Computed values

- C (Fd-3m), Se on C's site, net spin 1 μB at charge +1 and 0 μB at charge 0: r2SCAN meta-GGA (remark: such barriers missed their lab check, and real ones can be far lower) Marcus barrier for electron capture in charge state +1 0.38 eV
- ordered Hf0.5Zr0.5O2 (Pc), N(i), N↑ − N↓ equivalent to 1 μB at q = +4 and 0 μB at q = +3, higher-lying local minimum at q = +3: HSE06 hybrid DFT (remark: one charge is never the lowest (negative U); an unsure charge correction; the host also self-traps holes; from an extrapolated curve; such barriers missed their lab check, and real ones can be far lower) Marcus barrier for valence-band hole capture by the +3 charge state 0.19 eV
- GaN (gallium nitride), In(Ga)-V(Ga) associate, overall spin moment 3 μB when the defect charge is 0, 2 μB when it is -1: DD-r²SCAN (remark: the spin is unsure; such barriers missed their lab check, and real ones can be far lower) Marcus barrier for electron capture in charge state 0 0.90 eV
- alpha-quartz silica, P(Si)-V(Si) associate, N↑ − N↓ equivalent to 1 μB at q = 0 and 0 μB at q = -1, higher-lying local minimum at q = 0: DD-r²SCAN (remark: the carrier changes its orbital on the way; such barriers missed their lab check, and real ones can be far lower) Marcus barrier for valence-band hole capture by the -1 charge state 0.44 eV
- monoclinic hafnium oxide, Si(Hf)-V(O) associate, O site with Hf coordination number 3 and average bond distance 2.08 Å, supercell moment 0 μB for charge +2, 1 μB for charge +1: HSE06 hybrid DFT (remark: one charge is never the lowest (negative U); such barriers missed their lab check, and real ones can be far lower) Marcus barrier for electron capture in charge state +2 0.00 eV
- zinc-blende ZnS (F-43m), P(S), overall spin moment 1 μB when the defect charge is +2, 0 μB when it is +1: HSE06 hybrid DFT (remark: one charge is never the lowest (negative U); from an extrapolated curve; such barriers missed their lab check, and real ones can be far lower) Marcus barrier for valence-band hole capture by the +1 charge state 0.14 eV
- monoclinic zirconia, C(O), O site with Zr coordination number 3 and average bond distance 2.09 Å, supercell moment 1 μB for charge +3, 2 μB for charge +2: HSE06 hybrid DFT (remark: it has rearranged away from the named sites; one charge is never the lowest (negative U); the spin is unsure; other motions may carry the capture; the carrier changes its orbital on the way; one vibration describes it poorly; the host also self-traps holes; from an extrapolated curve; such barriers missed their lab check, and real ones can be far lower) Marcus barrier for valence-band hole capture by the +2 charge state 0.01 eV
- diamond cubic Si (Fd-3m), Au on Si's site next to interstitial Si, net spin 1 μB at charge 0 and 0 μB at charge -1, in a metastable form at charge 0: DD-r²SCAN (remark: it has rearranged away from the named sites; one charge is never the lowest (negative U); other motions may carry the capture; the carrier changes its orbital on the way; one vibration describes it poorly; such barriers missed their lab check, and real ones can be far lower) Marcus barrier for valence-band hole capture by the -1 charge state 0.04 eV
- α-alumina (R-3c), Zr(Al), overall spin moment 0 μB when the defect charge is +1, 1 μB when it is 0: DD-r²SCAN (remark: the carrier changes its orbital on the way; such barriers missed their lab check, and real ones can be far lower) Marcus barrier for electron capture in charge state +1 0.65 eV
- monoclinic gallium oxide, K(Ga), Ga site with O coordination number 6 and average bond distance 2.00 Å, supercell moment 0 μB for charge 0, 1 μB for charge -1: HISS (remark: a lower electronic state was found; one charge is never the lowest (negative U); one vibration describes it poorly; from an extrapolated curve; such barriers missed their lab check, and real ones can be far lower) Marcus barrier for electron capture in charge state 0 0.07 eV
- rutile germanium dioxide, As(Ge), overall spin moment 1 μB when the defect charge is 0, 0 μB when it is -1: HSE06 hybrid DFT (remark: one charge is never the lowest (negative U); from an extrapolated curve; such barriers missed their lab check, and real ones can be far lower) Marcus barrier for electron capture in charge state 0 0.12 eV, Marcus barrier for valence-band hole capture by the -1 charge state 1.25 eV
- 4H-silicon carbide, Mg(Si)-C(i) associate, Si k-site, spin moment 0 μB at q = +2, 1 μB at q = +1, not the ground-state structure at q = +2 but a metastable one: HSE06 hybrid DFT (remark: it has rearranged away from the named sites; the same atoms are lower as another defect; such barriers missed their lab check, and real ones can be far lower) Marcus barrier for electron capture in charge state +2 2.39 eV, classical hole trapping barrier from configuration-coordinate potential energy curves, defect charge +1 before capture 0.01 eV, Marcus barrier for valence-band hole capture by the +1 charge state 0.01 eV